First-principles data

| crystal | symmetry | case | theory | remark | result |
|---|---|---|---|---|---|
| (110) tetragonal CdKO₂Rb surface | I4mm, #107 | 5.6 Å film | HSE06 | - | electron affinity 1.6 eV |
| V2MoAu | - | (100) film, about 9 Å thick (on the ordered crystal's own axes), with Ag for the outermost Au | r2SCAN | doubtful | WF 3.8 eV |
| monoclinic Cu₆GeZn₅ | P2/m, #10 | - | r2SCAN | - | enthalpy of formation 0.0 eV/atom |
| (100) monoclinic Nb₃Ta₈ surface | C2/m, #12 | 7.7 Å film | HSE06 | - | WF 3.8 eV |
| rhombohedral Bi₂CaO₄ | R3̄m, #166 | 2D sheet, 2 layers | r2SCAN+rVV10 | - | hole effective mass (harmonic mean over directions) 1.880 m_0 |
| orthorhombic CdFr₂Se₂ | Ibam, #72 | Al_Cd center, 1 in 6 | r2SCAN+D4 | doubtful: it includes the strain energy of another functional's geometry | substitution energy E_sub 0.5 eV |
| (110) tetragonal Al₅Co₄Fe surface | P4/mmm, #123 | 4.0 Å film | PBEsol | - | WF 4.7 eV |
| cubic Co₈Mn₃Si₅ | Pm3̄m, #221 | Re_Mn center, 1 in 6 | r2SCAN+rVV10 | - | DOS within ~0.4 eV of E_F 0.229 states/eV per atom; degree of spin polarisation around E_F 94.64 %; net spin magnetisation per cell 34 μB; largest on-site spin moment 3.382 μB |